| formula | space group | method | remark | formation energy [eV/atom] |
|---|---|---|---|---|
| Cd3Zr | I4/mmm, No. 139 | DFT-PBEsol | - | -0.10 |
| DyGe2Mn9 | I4_1/amd, No. 141 | DFT-PBE | - | -0.03 |
| CuLiO6Os2 | R32, No. 155 | DFT-r2SCAN | doubtful: it includes the strain energy of another functional's geometry | -1.15 |
| ordered Ta0.5Nb0.5N | P-6m2, No. 187 | DFT-PBEsol | - | -1.35 |
| CoFe2Rh | Fm-3m, No. 225 | DFT-PBEsol | - | 0.03 |
| NbP | P-6m2 | DFT-PBEsol | doubtful | -1.10 |
| ordered WS0.5Se1.5 | P3m1, No. 156 | rev-vdW-DF2 | doubtful: it includes the strain energy of another functional's geometry | -0.64 |
| Ni8Ge3Si5 | Pm | DFT-r2SCAN | - | -0.38 |
| LaLuO3 | P3m1, No. 156 | PW91 | - | -3.43 |
| ordered In0.5Ga0.5Sb | P3m1, No. 156 | rev-vdW-DF2 | - | -0.06 |
| LaPd2Si3 | P6/mmm, No. 191 | DFT-PBEsol | - | -0.72 |
| Hf2O9Sr3Ta | P-3m1, No. 164 | DFT-PBEsol | - | -3.30 |